Simulation summary

Pt3Cu4Al (R3m), (11-20) surface, 6.8 Å film / r2SCAN+D3(BJ) / vacuum work function 4.72 eV
Ti3Sn, film with its surfaces parallel to the (110) planes, about 10 Å thick, with Pb for the outermost Sn / LDA (remark: doubtful) / vacuum work function 4.50 eV
tetragonal Y5NiAu4 (P4/mmm, no. 123), (110) facet, 5.0 Å film / HSE06 / vacuum work function 3.21 eV
orthorhombic TaMoS4 (Pmma, no. 51), atomically thin sheet, 1 layer / HISS+SOC / vacuum work function 6.32 eV
triclinic V2Se3 (P-1, no. 2), (010) facet, 13.2 Å film / PBEsol (remark: not the ground state) / vacuum work function 4.83 eV
monoclinic PdAuSn6Sb2 (C2, no. 5), (100) facet, 5.8 Å film / LDA (remark: doubtful: the cells may differ in a second way, such as a distortion that only some of them made, so their differences needn't come from the stated change) / vacuum work function 4.20 eV
orthorhombic CaMg2Rh (Pnma, no. 62), (010) facet, 11.7 Å film / r2SCAN+SOC / vacuum work function 3.34 eV
SrPt2Ge (P63/mmc), (10-10) surface, 3.8 Å film / HSE06 (remark: doubtful) / vacuum work function 4.57 eV
LaRhGe, film with its surfaces parallel to the (11-20) planes, about 8 Å thick (on the ordered crystal's own axes), with Pb for the outermost Ge / LDA / vacuum work function 4.21 eV
WO2 (Fm-3m), (110) surface, 13.8 Å film / HSE12s / vacuum work function 4.52 eV; vs observed: WO2 (P21/c): work function 4.95 eV
cubic Cu3Sn (Pm-3m, no. 221), (111) facet, 4.4 Å film / rMS-RPBEl (remark: doubtful) / vacuum work function 4.34 eV
Ti3IrO (Cmcm), (110) surface, 11.4 Å film / r2SCAN+rVV10 (remark: doubtful: the cells may differ in a second way, such as a distortion that only some of them made, so their differences needn't come from the stated change) / vacuum work function 3.61 eV
orthorhombic AuF2 (Cmce, no. 64), atomically thin sheet, 1 layer / r2SCAN+D4 / vacuum work function 6.53 eV
BaSrPdAl (R3m), (11-20) surface, 6.6 Å film / r2SCAN / vacuum work function 2.60 eV
Ti3Ni2 (P4/mmm), (110) surface, 8.4 Å film / HSEsol / vacuum work function 4.02 eV
orthorhombic Sc3PdO (Cmcm, no. 63), (110) facet, 12.7 Å film / optPBE-vdW / vacuum work function 3.45 eV
MgAg2Cu, (110) film, about 11 Å thick, with Au for the outermost Ag / BEEF-vdW / vacuum work function 4.46 eV
cubic ZrCu2Zn (Fm-3m, no. 225), (110) facet, 8.7 Å film / r2SCAN / vacuum work function 3.93 eV
monoclinic In5Sn2 (C2/m, no. 12), (001) facet, 22.1 Å film / r2SCAN / vacuum work function 4.02 eV
ThSe, film with its surfaces parallel to the (110) planes, about 10 Å thick, with La for the outermost Th / PBEsol / vacuum work function 1.92 eV
HfTi2C (Cmmm), (100) surface, 9.2 Å film / BLYP / vacuum work function 3.15 eV
antifluorite Mg2Si, (311) facet, 22.9 Å film / PBEsol / vacuum work function 3.72 eV
rhombohedral RhTeS2 (R-3m, no. 166), (11-20) facet, 5.3 Å film / PBEsol / vacuum work function 4.96 eV
tetragonal TaCoAl2 (P4/mmm, no. 123), (110) facet, 6.0 Å film / r2SCAN / vacuum work function 4.51 eV